Crystal  Space group  System  Method  Remark  Result
NO* on Si-terminated C54-TiSi2(111)  -  -  optB88-vdW//rev-vdW-DF2  the same calculation in rev-vdW-DF2 missed its lab check  adsorption energy, with more negative values meaning stronger binding -2.69 eV; reaction energy to form it from the gases NH3, H2O and H2 1.41 eV
the aqueous equilibrium [Mn(OH)3(H2O)2]⁻ ⇌ [Mn(OH)4]²⁻ + H2O + H⁺  -  -  ωB97M-V/SMD//B3LYP-D4 with 12 explicit outer waters  this method missed its lab check; the method's mean absolute error on like measurements is 1.6 log units  dissociation constant (pKa, 25 °C) 13.8; standard molar Gibbs energy of reaction at 25 °C 78.8 kJ/mol
Al2(NiPr2)2H4 sublimation  -  C2/c molecular crystal with 2 formula units in the primitive unit cell  PBE0-D4//rev-vdW-DF2  the same calculation in rev-vdW-DF2 missed its lab check on differences between like compounds  sublimation energy at 0 K without ZPE 101.7 kJ/mol; ΔH_sub(298 K) 98.5 kJ/mol; static sublimation energy (D4 dispersion term only) 105.6 kJ/mol
Gd-substituted Pbca Hf0.5Zr0.5O2 (antipolar orthorhombic), Gd/(all cations) = 6.25%, compensating O vacancy site fraction = 1.56%  -  on a (111) polar-phase template at +1% epitaxial strain, in its own energetically favored orientation, one Hf15Zr15Gd2O63 quasirandom configuration  DFT-PBEsol  not checked against measurements  smallest pseudocubic lattice constant 5.054 angstrom; intermediate-length cell edge in the pseudocubic setting 5.108 angstrom; long-axis lattice parameter of the pseudocubic cell 5.268 angstrom
amorphous In-Zn oxide (In:Zn = 1:1)  -  O atom (bonded to 3 In; 3.79 Å from the defect) at an O vacancy holding two H (charge +2; as one H on metal and a hydroxyl; the missing O was bonded to 2 In and 1 Zn; nearest metals Zn at 1.9 Å, In at 2.0 Å, In at 2.3 Å, In at 3.2 Å and In at 3.4 Å)  LAK on r2SCAN geometries  such values missed their lab check; a learned potential made the glass  electric quadrupole coupling constant C_Q of the O-17 nucleus 4.95 MHz
layered hexagonal (held flat) GaN with Sc on 8.33% of the cation sites  -  clamped to the wurtzite phase's (0001) plane at +1% biaxial strain, one quasi-random Ga44Sc4N48 cell  r2SCAN+rVV10  not checked against measurements  energy difference from the wurtzite film, E − E_film(wurtzite) 462.5 meV per formula unit
methyl-functionalized amorphous SiO2 (model of SiOCH) with 2.8 Si-CH3/nm² and 1.4 OH/nm²  -  reaction Ru(cymene)(chd) → Ru(cymene)* + chd (Ru(cymene)(chd) = (1,3-cyclohexadiene)(p-cymene)ruthenium), supercell area of 1.45 nm²  ωB97M-V//r2SCAN+rVV10  not checked against measurements; one patch of a glass that a learned potential made; the slab may have a lower form  overall reaction energy, separated reactants to separated products 2.71 eV
dissociation of RuClBr into RuBr and Cl in the gas phase  -  -  PBE0-D3(BJ)//ωB97X-D3(BJ)  not checked against measurements  bond dissociation energy (BDE) at 0 K 3.91 eV
reaction AlH2(iPr-amd)* → AlH2* + iPr-amd* on Al/Ni-terminated NiAl(110)  -  iPr-amd: N,N'-diisopropylacetamidinate  rev-vdW-DF2  this method missed its lab check; a much lower path may exist; further bonds break past the saddle  reaction barrier measured from the adsorbed reactant 2.89 eV; Ea,app (from the gas-phase reactant) 0.60 eV
gaseous TiCl2(OtBu)  -  name: (tert-butoxo)dichlorotitanium  ωB97M-V without VV10//ωB97X-D3(BJ)  -  μ 4.13 D
reaction Mo((CH3)3CN)2(N(CH3)2)2* → Mo((CH3)3CN)2(N(CH3)2)* + N(CH3)2* on Mo(321)  -  -  RPBE//rev-vdW-DF2  -  reaction barrier measured from the adsorbed reactant 0.57 eV; Ea,app (from the gas-phase reactant) -0.18 eV
AlClI2* → AlClI* + I* on the Al-terminated Al3Ti(110) surface  -  -  optB88-vdW//rev-vdW-DF2  this method puts whole depositions too far uphill  ΔE_rxn (species adsorbed separately) 0.02 eV
ZrO2:Ca (Pca2₁, 9.38% cation-site substitution, 4.69% of O sites vacant for charge balance)  -  relaxed lattice parameters and positions (zero stress), one Zr29Ca3O61 SQS, no configurational averaging  DFT-HSE06  not checked against measurements; the polar phase is strongly distorted  a lattice parameter 5.217 angstrom; lattice constant b 5.115 angstrom; unit-cell dimension along the c axis 5.120 angstrom
Ir(111): BH2OC(CH3)(CHC(CH3)(O))* -> BHOC(CH3)(CHC(CH3)(O))* + H*  -  -  optB88-vdW//rev-vdW-DF2  not checked against measurements  ΔE_rxn (species adsorbed separately) -0.19 eV
gaseous bis(trimethylsilyl)selenium (Se(SiMe3)2)  -  Si atom (bonded to 3 C and Se; one of 2 alike), free molecule  RPBE ΔSCF on r2SCAN+rVV10 geometries  its lab check passed, but lacked some of these elements  Si 2p3/2 XPS binding energy on the vacuum scale with single-line experimental calibration 105.92 eV; ΔEB(Si 2p3/2) relative to Si bound to 4 H in SiH4(g) -1.18 eV
gas-phase reaction Rh(MeCp)(cod) → Rh(cod) + MeCp  -  cod: 1,5-cyclooctadiene  a collision-limit estimate on r2SCAN-D4//PBE0-D3(BJ)  not checked against measurements  upper limit of log10 k∞ (k∞ in s⁻¹) at 200 °C -20.2; upper limit of log10 k∞ (k∞ in s⁻¹) at 300 °C -13.0; upper limit of log10 k∞ (k∞ in s⁻¹) at 400 °C -7.9
Zr in place of Al at the 180° domain wall on (11-20) in wurtzite AlN  -  the armchair inversion boundary, charge +1, one defect per 107 Å² of wall, wall moving held flat  r2SCAN on r2SCAN+rVV10 geometries  not checked against measurements; uncorrected for its images' field, which can attract the wall  energy barrier for the DW to step through the point defect, easy direction of motion 1.746 eV; domain-wall step barrier through the defect, harder direction 1.747 eV; highest overall energy barrier for domain-wall motion past the defect in the easier direction 2.094 eV; largest overall uphill energy for the domain wall to get past the defect, harder of the two directions 2.098 eV
amorphous In-Ga-Zn oxide (In:Ga:Zn = 1:4:1)  -  O atom (bonded to 1 In and 2 Ga; to 1 In, 2 Ga and 1 Zn without the defect; 3.45 Å from the defect) at interstitial H (charge -1; as a hydroxyl; nearest metals Ga at 2.4 Å, In at 2.4 Å, Ga at 2.6 Å, Ga at 2.7 Å and Ga at 3.3 Å)  HSE06 on r2SCAN geometries  such values missed their lab check; a learned potential made the glass; metals trap two of the electrons, and in HSE06 such forms are almost never as stable as charge +1; includes a lasting rearrangement of the glass  electric quadrupole coupling constant C_Q of the O-17 nucleus 5.73 MHz
gaseous CH3OSi(CH3)OSi(CH3)2OCH3  -  -  ωB97M-V//ωB97X-D3(BJ)  not checked against measurements  ionization energy (adiabatic, cation rearranged) 4.62 eV
isolated system of one neutral selenium atom and one neutral lutetium atom  -  lowest electronic state found, head-on collision, vs. center-of-mass energy  scalar-relativistic MP2  not checked against measurements  classical turning point at 1000 eV 0.669 angstrom
underdense amorphous InGaZnO4 of density 5.53 g/cm³  -  O atom (bonded to 2 Ga and 1 Zn at 1.86 to 1.90 Å), defect-free, melt-quenched sample 6  LAK on r2SCAN geometries  such values missed their lab check; a learned potential made the glass  electric quadrupole coupling constant C_Q of the O-17 nucleus 4.45 MHz
cubic BAs  F-43m  boron-site vacancy (V_B), spin-polarized, total moment 3 μB at charge state 0 and 2 μB at charge state -1  DFT-HSE06  the spin is unsure  charge-state transition level (-/0) referenced to the VBM 0.73 eV; charge-state transition level (-/0) under the CBM 1.09 eV
Cl on S's site beside a vacancy of S across the layer in free-standing monolayer 2H-WS2  -  -  DFT-HSE06  a lower bound, as the guest's own compounds aren't counted; not checked against measurements  defect formation energy in the neutral charge state, W-rich limit, Cl2 gas as the Cl reservoir 1.48 eV; defect formation energy in the neutral charge state, S-rich limit, Cl2 gas as the Cl reservoir 4.23 eV
Si3Ge (P-4m2) with In on 2.08% of the Si sites (7.5×10²⁰ cm⁻³)  -  ordered alloy, periodic array of neutral dopants, site beside 2 Si and 2 Ge, at the undoped r2SCAN lattice, site symmetry mm2, no spin-orbit coupling  HSE06 on r2SCAN geometries  not checked against measurements; another form is close in energy, and other methods may prefer it  VBM position above EF 0.243 eV; conduction band minimum relative to the Fermi level 0.994 eV
the aqueous oxidation of the Si-Si bond of SiH(OSiH3)(SiH3)-SiH3 (a cluster model of silicon's native oxide) by HO2⁻  -  3 further explicit waters, etchant at 1 mol/L, multistep oxidation  ωB97M-V/C-PCM//B3LYP-D4  this method missed its lab check  Gibbs energy change ΔG for forming the prereaction complex from the separated reactants at 25 °C 29.5 kJ/mol; relative Gibbs energy of TS1 (Si-O formation, 25 °C, separated reactants taken as zero) 23.1 kJ/mol; Gibbs free energy change for forming the intermediate adduct from the separated reactants at 25 °C -11.1 kJ/mol; ΔG(TS2) vs. separated reactants (Si–O formation, Si–Si and O–O scission, H transfer, 25 °C) 9.2 kJ/mol; Gibbs free energy of the product complex relative to the separated reactants at 25 °C -539.2 kJ/mol
bixbyite In2O3  Ia-3  carbon–aluminum complex (C_O–Al_In), ground-state configuration in each charge state  DFT-r2SCAN  not checked against measurements  relaxation volume in charge state +2 with the Fermi level at the valence band maximum 15.3 Å^3; relaxation volume in charge state +2 with the Fermi level at the conduction band minimum 26.1 Å^3; minimum dE_f/dε over defect orientations for biaxial tensile strain in the (001) plane, q = +2, EF at the VBM -231 meV/%; max. slope of formation energy vs. (001) biaxial tensile strain across orientational variants of the defect, q = +2, EF = VBM -22 meV/%; strain sensitivity of the defect formation energy under [110] uniaxial tensile stress, signed minimum over orientations (q = +2, Fermi level at VBM) -105 meV/%; upper limit over orientations of the formation energy vs. tensile strain slope, uniaxial stress along [110], charge +2, Fermi energy at the valence band edge 28 meV/%
CH3CH2OH* dissociation to CH3CHOH* + H* at the (0001) surface of cobalt  -  -  optB88-vdW//rev-vdW-DF2  the same calculation in rev-vdW-DF2 missed its lab check  reaction barrier measured from the adsorbed reactant 0.94 eV; Ea,app (from the gas-phase reactant) 0.24 eV
gas-phase dissociative electron attachment e⁻ + SiMe3(NMe2) → SiMe2(NMe2)⁻ + CH3  -  -  r2SCAN-D4//ωB97X-D3(BJ)  not checked against measurements  0 K thermochemical limit for the reaction 2.86 eV
isolated system of one neutral cesium atom and one neutral lutetium atom  -  minimum-energy electronic state among those found  scalar-relativistic r2SCAN  -  HOMO energy at 0.9 Å -3.74 eV; HOMO energy at 1 Å -3.96 eV; HOMO energy at 1.1 Å -4.11 eV; HOMO energy at 1.2 Å -3.19 eV; HOMO energy at 1.3 Å -3.02 eV; HOMO energy at 1.4 Å -3.39 eV
3R-MoS2  R3m  aluminum substitutional on molybdenum (Al_Mo)  DFT-HSE06  -  nearest-neighbour distance dNN of Al (neighbour: S), charge -3 2.37 angstrom; Al displacement from the ideal lattice site, charge state -3 0.00 angstrom
free-standing monolayer 2H-MoSe2  -  -  dielectric-dependent range-separated hybrid r2SCAN  -  calculated forbidden energy gap 2.44 eV
subsurface O interstitial in Rh(110)  -  O areal density 1.6 nm⁻², energetically preferred site between 2.15 and 4.3 Å deep  BEEF-vdW on rescaled rev-vdW-DF2 geometries  the same calculation in rev-vdW-DF2 missed its lab check on pure metals  ΔE_abs of O vs. gas-phase H2O − H2 (negative = exothermic) 3.52 eV; energy relative to adsorbed O 3.21 eV